{"formula": "HgSnS2", "sg": "P3m1", "xc": "WC", "remark": "doubtful: it includes the strain energy of another functional's geometry", "energy of formation [eV/atom]": -0.26}
{"formula": "Ga3InN3Sb", "sg": "P3m1", "xc": "PET-MAD-S 1.6 (machine-learned potential)", "remark": "doubtful: the cell is unstable against strain in DFT", "bulk modulus [GPa]": 71}
{"formula": "BaO", "sg": "F-43m", "xc": "SevenNet-0 (machine-learned potential)", "energy of formation [eV/atom]": -2.48, "experiment": "BaO (Fm-3m): formation enthalpy = -554 kJ/mol, or -2.87 eV/atom (298 K)"}
{"formula": "ordered Mg0.25Zn0.75S0.5Se0.5", "sg": "R3m", "case": "under uniaxial strain of +0.5% in the [0001] direction", "xc": "evGW0@r2SCAN", "computed band gap [eV]": 3.07}
{"formula": "SnPb2Br6", "sg": "R-3m", "case": "pressurized to 3 GPa", "xc": "DFT (LDA)", "volume [Å³/atom]": 29.0}
{"formula": "ordered In0.2Al0.8P0.6As0.4", "sg": "R3m", "case": "pressurized to 3 GPa", "xc": "DFT-PBEsol", "static permittivity": 11.2}
{"formula": "Rh6AlHf2Sc3", "sg": "Immm", "xc": "DFT (LDA)", "remark": "doubtful: it includes the strain energy of another functional's geometry", "energy of mixing from ScHfRh2 and ScAlRh2 in the Fm-3m structure [meV/atom]": 17.63}
{"formula": "iridium", "case": "(111) biaxial strain, ε∥ = +1.6%, ε⊥ = 0", "xc": "HSEsol", "computed band gap [eV]": 0.00, "experiment": "unstrained Ir (fcc, Fm-3m): band gap = 0 eV (a metal, no gap)"}